DFT results

WC gives fluorite-type PtGa2 in Fm-3m an electronic DOS in a window of about ±0.2 eV centered on the Fermi energy of 0.393 states/eV per atom and an average electron speed at the Fermi level of 10.33 10⁵ m/s.

Experimentally, TaC (Fm-3m) has a shear modulus of 221 GPa, a Young's modulus of 560 GPa, a C11 of 595 GPa (B1, single crystal, ultrasonics) and a C12 of 150 GPa (B1, single crystal, neutron data). DFT (PBE) gives rock-salt TaC in Fm-3m an electronic DOS in a window of about ±0.2 eV centered on the Fermi energy of 0.320 states/eV per atom, an average electron speed at the Fermi level of 9.473 10⁵ m/s, a G_Hill of 216.7 GPa, an E_Hill of 532.2 GPa, an elastic constant C11 of 719.8 GPa and an elastic constant C12 of 128.9 GPa.